DFT results

When the reaction MoCl5 → MoCl4* + Cl* at a full inhibitor layer of 3-hexyne (bound by hexyne → C6H9* + ½ H2; 2.7 per nm²), less one molecule per cell, on clean (111) facet of Cu (1.48 nm² supercell) is calculated with r2SCAN+rVV10 (remark: not checked against measurements; the inhibitors move aside, over an unknown barrier), the adsorbed-product state energy with respect to the isolated reactants is -3.59 eV. We ran r2SCAN+rVV10 on the reaction H(g) + H* → H2(g) (abstraction by a radical) at a surface Si atom on H-covered Si(001)-2×1, with one Ge atom just under the site (2.36 nm² cell) (remark: not checked against measurements) and found that its reaction energy from separated reactants to separated products is -1.16 eV, its pre-desorption reaction energy, from separated reactants to adsorbed products is -1.18 eV and its energy of desorption of the gaseous product is 0.02 eV.